DFT results

formula; case; method; remark; kinetic isotope effect on the reverse rate, hydrogen over deuterium (at 125 °C); kinetic isotope effect on the reverse rate, hydrogen over deuterium (at 400 °C)
Si DB backed by three O atoms near the Si₀.₇₅Ge₀.₂₅(110)/SiO₂ interface, Si₀.₇₅Ge₀.₂₅ strained to Si; 4.3 Å into the amorphous SiO2 from interface 2, total charge 0, reaction: Si-H → bare Si + H on a nearby anion; r2SCAN + harmonic transition-state theory; "one path at one site in one model; the products have a lower arrangement; only H's modes are counted; no tunnelling; the same calculation in HSE06 missed its lab check"; 4.2; 2.5
an N vacancy near the interface of Al2O3 on GaN(0001); 6.1 Å into the GaN from interface 2, the N face, (000-1), of GaN against Al2O3, total charge +2, reaction: H in the N vacancy → the vacancy + H on a nearby anion; r2SCAN + harmonic transition-state theory; "one path at one site in one model; the products have a lower arrangement; only H's modes are counted; no tunnelling; not checked against measurements"; 4.0; 2.4
O monovacancy near the interface of SnO(001) capped with amorphous Al₂O₃; 2.7 Å into the amorphous Al2O3 from interface 1, total charge 0, reaction: the O vacancy + H2 → 2 H on its cations; r2SCAN+rVV10 + harmonic transition-state theory; "one path at one site in one model; the products have a lower arrangement; only H's modes are counted; no tunnelling; not checked against measurements"; 1.6; 1.5
oxygen vacancy near the interface between Al₂O₃ and In-terminated InP(001); 0.1 Å into the amorphous Al2O3 from interface 1, the upper cation-terminated (001) face of InP against Al2O3, total charge +2, reaction: H in the O vacancy + H on a nearby anion → the vacancy + H2; r2SCAN + harmonic transition-state theory; "one path at one site in one model; only H's modes are counted; no tunnelling; not checked against measurements"; 2.1; 2.0
oxygen vacancy near the interface of silicon (001) with Si₄O₅N₂; 0.8 Å into the amorphous Si4O5N2 from interface 1, total charge 0, reaction: among the atoms of Si-Si + HF, a step that breaks F-H and forms Si-F and Si-H; r2SCAN + harmonic transition-state theory; "one path at one site in one model; a more direct path may be much lower; an end point may not be fully relaxed; may include a change elsewhere in the stack; more than one step, with one saddle converged; the path dips below its end; the products have a lower arrangement; only H's modes are counted; no tunnelling; not checked against measurements"; 1.2; 1.3